[DFT-PBE] PtPdNi2Si4 (Pm), neutral Ni-on-Pd antisite, 32-atom cell: average outward displacement of the defect's nearest neighbors = -0.062 Å, maximum change in position of a host atom = 0.106 Å
[DFT (r2SCAN)] Lu₃GaO₆ (#148), neutral Ga-site vacancy (V_Ga) (site 2 of 2), 40-atom cell: average outward displacement of the defect's nearest neighbors = 0.169 Å, maximum change in position of a host atom = 0.185 Å
[DFT-PBEsol] LaBiAl2O6 (I-42m), neutral La vacancy, 40-atom cell: average outward displacement of the defect's nearest neighbors = 0.099 Å, maximum change in position of a host atom = 0.172 Å
[DFT-PBE] SnSi₂C₃ (#156), neutral Sn-site vacancy (V_Sn), 24-atom cell: average outward displacement of the defect's nearest neighbors = 0.038 Å, maximum change in position of a host atom = 0.175 Å
[DFT-PBEsol] HfTi₂N₃ (#139), neutral N-site vacancy (V_N) (next to 1 Hf and 5 Ti), 30-atom cell: average outward displacement of the defect's nearest neighbors = 0.095 Å, maximum change in position of a host atom = 0.103 Å
[rVV10] SnGeSe₂ (#26), neutral Se-site vacancy (V_Se) (next to 1 Ge and 2 Sn), 32-atom cell: average outward displacement of the defect's nearest neighbors = -0.402 Å, maximum change in position of a host atom = 0.430 Å
[DFT-PBE] Sc₄AlInN₆ (#12), neutral N-site vacancy (V_N) (next to 2 Al, 1 In and 3 Sc), 24-atom cell: average outward displacement of the defect's nearest neighbors = 0.057 Å, maximum change in position of a host atom = 0.340 Å
[DFT-PBEsol] KPd2O3 (R-3m), neutral Pd vacancy (6-fold site), 24-atom cell: average outward displacement of the defect's nearest neighbors = 0.144 Å, maximum change in position of a host atom = 0.458 Å
[DFT-PBE] In2GaAlN4 (Pm), neutral In-on-Ga antisite, 32-atom cell: average outward displacement of the defect's nearest neighbors = 0.163 Å, maximum change in position of a host atom = 0.171 Å
[DFT (LDA)] rhombohedral aluminium carbide, neutral C-site vacancy (V_C) (5-fold site), 28-atom cell: average outward displacement of the defect's nearest neighbors = 0.001 Å, maximum change in position of a host atom = 0.257 Å
[r2SCAN+D3(BJ)] TaWS₂Se₂ (#156), neutral S-site vacancy (V_S) (next to 3 W), 24-atom cell: average outward displacement of the defect's nearest neighbors = -0.036 Å, maximum change in position of a host atom = 0.037 Å
[DFT-PBEsol] NiSbSe (P213), neutral Sb vacancy, 24-atom cell: average outward displacement of the defect's nearest neighbors = 0.062 Å, maximum change in position of a host atom = 0.111 Å
[DFT-PBEsol] Ga2NbSbO8 (Cm), neutral Ga vacancy (site 2 of 2), 36-atom cell: average outward displacement of the defect's nearest neighbors = 0.128 Å, maximum change in position of a host atom = 0.330 Å
[DFT-PBEsol] MnGa₄ (#229), neutral Mn-on-Ga antisite (Mn_Ga), 30-atom cell: average outward displacement of the defect's nearest neighbors = 0.059 Å, maximum change in position of a host atom = 0.180 Å
[DFT (r2SCAN)] Ge₃Si₃N₈ (#44), neutral N-site vacancy (V_N) (site 2 of 4), 28-atom cell: average outward displacement of the defect's nearest neighbors = 0.006 Å, maximum change in position of a host atom = 0.127 Å
[DFT-PBEsol] InGaAl₂P₄ (#160), neutral Ga-on-P antisite (Ga_P) (next to 3 Al and 1 Ga), 32-atom cell: average outward displacement of the defect's nearest neighbors = 0.098 Å, maximum change in position of a host atom = 0.116 Å
[DFT-PBEsol] Sn₄Ge₃Si₅ (#8), neutral Ge-on-Si antisite (Ge_Si) (site 2 of 5), 36-atom cell: average outward displacement of the defect's nearest neighbors = 0.038 Å, maximum change in position of a host atom = 0.043 Å
[DFT (r2SCAN)] IrPt₃Si₄ (#6), neutral Si-site vacancy (V_Si) (site 4 of 4), 32-atom cell: average outward displacement of the defect's nearest neighbors = -0.013 Å, maximum change in position of a host atom = 0.172 Å
[DFT-PBE] Ni2GeSi (P21/m), neutral Ni-on-Ge antisite, 32-atom cell: average outward displacement of the defect's nearest neighbors = -0.004 Å, maximum change in position of a host atom = 0.195 Å
[DFT-PBE] seifertite (SiO2) (Pbcn), neutral Si vacancy, 24-atom cell: average outward displacement of the defect's nearest neighbors = 0.119 Å, maximum change in position of a host atom = 0.161 Å
[DFT-PBEsol] IrCo₃Si₄ (#146), neutral Co-site vacancy (V_Co), 32-atom cell: average outward displacement of the defect's nearest neighbors = -0.029 Å, maximum change in position of a host atom = 0.100 Å
[DFT-PBE] YN (F-43m), neutral Y vacancy, 32-atom cell: average outward displacement of the defect's nearest neighbors = 0.434 Å, maximum change in position of a host atom = 0.434 Å
[DFT (r2SCAN)] CuGaAl (#216), neutral Cu-on-Ga antisite (Cu_Ga), 24-atom cell: average outward displacement of the defect's nearest neighbors = 0.021 Å, maximum change in position of a host atom = 0.070 Å
[DFT-PBEsol] spinel zinc indate (#227), neutral Zn-on-In antisite (Zn_In), 28-atom cell: average outward displacement of the defect's nearest neighbors = -0.062 Å, maximum change in position of a host atom = 0.092 Å
[rVV10] MnSbS₃ (#148), neutral S-site vacancy (V_S), 30-atom cell: average outward displacement of the defect's nearest neighbors = -0.058 Å, maximum change in position of a host atom = 0.397 Å
[PBE+D3(BJ)] Nb₂S₃Se (#156), neutral S-site vacancy (V_S) (site 3 of 3), 24-atom cell: average outward displacement of the defect's nearest neighbors = 0.171 Å, maximum change in position of a host atom = 0.326 Å
[PBE+D3(BJ)] TaNbSSe3 (P3m1), neutral S-on-Ta antisite (next to 6 Se), 36-atom cell: average outward displacement of the defect's nearest neighbors = 0.086 Å, maximum change in position of a host atom = 0.207 Å
[DFT-PBE] CoNi₂TeO₆ (#146), neutral Te-on-Ni antisite (Te_Ni) (site 1 of 2), 40-atom cell: average outward displacement of the defect's nearest neighbors = 0.072 Å, maximum change in position of a host atom = 0.258 Å
[DFT (r2SCAN)] TaW₂C₃ (#187), neutral W-site vacancy (V_W), 24-atom cell: average outward displacement of the defect's nearest neighbors = 0.114 Å, maximum change in position of a host atom = 0.127 Å
[DFT-PBEsol] TaNbCN (#156), neutral C-on-N antisite (C_N) (next to 3 Nb and 3 Ta), 32-atom cell: average outward displacement of the defect's nearest neighbors = -0.022 Å, maximum change in position of a host atom = 0.042 Å
[DFT (r2SCAN)] Ti2NbCN2 (Amm2), neutral N-on-C antisite (next to 2 Nb and 4 Ti), 24-atom cell: average outward displacement of the defect's nearest neighbors = 0.042 Å, maximum change in position of a host atom = 0.065 Å
[DFT-PBE] ZrAl3-type MgPd₃, neutral Pd-on-Mg antisite (Pd_Mg), 32-atom cell: average outward displacement of the defect's nearest neighbors = -0.005 Å, maximum change in position of a host atom = 0.022 Å